Simulation summary

Crystal  Space group  Case  Theory  Remark  Result
one Nb atom on free-standing monolayer 1H-MoS2 with one S vacancy in the upper face  -  at the transition state for passing through  r2SCAN+rVV10  -  height above the sheet's mid-plane -1.07 Å; Bader charge of Nb 1.34 e; Hirshfeld moment of Nb 0.31 μB; net spin moment 1 μB; shortest Nb-S distance 2.30 Å; shortest Nb-Mo distance 2.49 Å
baddeleyite (ZrO2)  -  nearest-neighbor C(O)–H(i) pair, charge +1, at a 3-fold site of O, C1 symmetry, atom: the defect's H, with 1 C and 1 Zr as neighbours  DFT-r2SCAN  -  bond angle C-H-Zr 103 degrees
bare Cu(111)  -  reaction EtOH → OEt* + H* (by O-H scission; EtOH = ethanol), 0.88 nm² cell, gas at 10 Pa  transition-state theory on r2SCAN+rVV10  this method missed its lab check on sticking probabilities  Arrhenius activation energy of the reaction from the adsorbed state (250 °C) 0.94 eV; log10 of the prefactor of the reaction from the adsorbed state in s⁻¹ (250 °C) 12.9; log10 of the rate constant of the reaction from the adsorbed state in s⁻¹ (250 °C) 3.8; log10 of the reverse rate constant in s⁻¹ (250 °C) 1.0; log10 of the reaction probability per collision (250 °C) -6.8
V substituting for W in a free-standing 2H-WTe2 monolayer  -  -  DFT-HSE06  -  most stable charge with Fermi level in mid gap -1 e; highest stable charge 0.00 e; lowest stable charge -1 e
amorphous Ga-Zn oxide (Ga:Zn = 1:2)  -  O atom (neighbours Ga at 1.87 Å (which has 4 O), Zn at 1.91 Å (3 O), Zn at 1.96 Å (4 O); 2.8 Å from the defect) at an O vacancy (charge +1; the missing O was bonded to 4 Zn; nearest metals Zn at 1.8 Å, Zn at 2.0 Å, Zn at 2.1 Å, Ga at 2.9 Å and Zn at 3.0 Å)  HSE06 on r2SCAN geometries  not checked against measurements; a learned potential made the glass; this form is never the stable one in HSE06  isotropic ¹⁷O hyperfine coupling -35.8 MHz; principal ¹⁷O hyperfine value (smallest in size) -26.8 MHz; principal ¹⁷O hyperfine value (middle in size) -27.3 MHz; principal ¹⁷O hyperfine value (largest in size) -53.3 MHz
α-Al2O3 (0001) (hydroxylated, bridging OH: 15.3 nm⁻²)  -  O atom (in CH3O3S, which has no bond to the surface; bonded to S; accepting an H bond from O; one of 2 alike) of reacted MeSO3H (split into CH3O3S (with no bond to the surface) and H (on O)), adsorption density 0.73 nm⁻²  PBEsol ΔSCF on r2SCAN+rVV10 geometries  its lab check passed, but had no case like this; other products may be lower  core-level O 1s binding energy (from the vacuum level of the adsorbate-free surface, calibrated to one measured line) 535.96 eV; core-level O 1s binding-energy shift (relative to the substrate's own line) 1.62 eV
gas-phase DEA reaction CoI(CO)3 + e⁻ → Co(CO)3 + I⁻  -  -  PBE0-D3(BJ)//ωB97X-D3(BJ)  not checked against measurements; a ground state's spin is unsure  thermochemical threshold energy at 0 K -0.55 eV
α-quartz GeO2  P3121  interstitial Ta  r2SCAN with HSE06 band edges  a lower state may be missing; a further charge may be stable; the guest may have taken a host atom's site  lowest stable charge 1 e